First-principles data

HSE06-D3(BJ)//r²SCAN+rVV10 run on amorphous SiO₂ with 4.1 OH/nm², reaction O-H* + Mo(cht)(CO)3 → O-Mo(CO)3(cht·H)* (Mo(cht)(CO)3 = tricarbonyl(cycloheptatriene)molybdenum) at a full inhibitor layer of acetic acid (bound by AcOH + OH* → C2H3O2* + H2O; 3.4 per nm²), less one molecule per cell,, slab cell with a surface area of 1.45 nm² (remark: not checked against measurements; one patch of a glass that a learned potential made; the slab has a lower form) finished: energy of the transition state with respect to the separated reactants = 0.48 eV, reaction barrier from the adsorbed state = 1.34 eV, ΔE_TS, inhibited minus uninhibited surface, each at its best site = 0.51 eV, energy change of reaction from isolated reactants to adsorbed products = -0.38 eV
ωB97M-V//r²SCAN+rVV10 run on amorphous Al₂O₃ with 7.2 OH/nm², reaction [C2H3O2]* + WF6 → F* + [C2H3O2]WF5* at a full inhibitor layer of acetic acid (bound by AcOH + OH* → C2H3O2* + H2O; 5.4 per nm²), less one molecule per cell,, slab cell with a surface area of 1.11 nm² (remark: not checked against measurements; one patch of a glass that a learned potential made; the reference layer relaxed to a lower form; the slab has a lower form) finished: energy of the transition state with respect to the separated reactants = 0.12 eV, reaction barrier from the adsorbed state = 0.69 eV, energy change of reaction from isolated reactants to adsorbed products = -0.06 eV
rev-vdW-DF2//r²SCAN+rVV10 run on bare Ru(0001), reaction MoO2Cl2 → MoO2Cl2* (between the inhibitors) at a full inhibitor layer of trimethoxy(propyl)silane (bound by Si(nPr)(OMe)3 → SiC6H15O3* + ½ H2; 1.9 per nm²), 1.57 nm² cell (remark: not checked against measurements; the inhibitors move aside, over an unknown barrier; the top may be a constrained point on the way into the layer) finished: energy of the transition state with respect to the separated reactants = -0.13 eV
r²SCAN+rVV10 run on amorphous Si3N4 with 4.3 NH2 and 4.3 NH per nm², reaction N-H* + MoCl5 → N-MoCl4* + HCl at a full inhibitor layer of benzoic acid (bound by PhCOOH + NH2* → C7H5O2* + NH3; 4.3 per nm²), less one molecule per cell,, 1.16 nm² cell (remark: not checked against measurements; its edge-sharing tetrahedra may be unusually reactive; one patch of a glass that a learned potential made; the slab has a lower form) finished: energy of the transition state with respect to the separated reactants = 1.32 eV, reaction barrier from the adsorbed state = 2.00 eV, ΔE_TS, inhibited minus uninhibited surface, each at its best site = 2.31 eV, energy change of reaction from isolated reactants to adsorbed products = 0.88 eV, ΔE_r for non-interacting reactants going to non-interacting products = 0.07 eV